First-principles data

Q: What does r²SCAN give for monoclinic ordered PdI₀.₅Br₀.₅Cl in Pc, monoclinic?
A: The density is 5.00 g/cm³, the energy above competing phases is 25 meV/atom and the cohesive energy is 2.72 eV/atom.

Task: estimate the r²SCAN result for Sr2CrMn2P3 in P3m1.
Answer: magnetic moment 0.00 μB per atom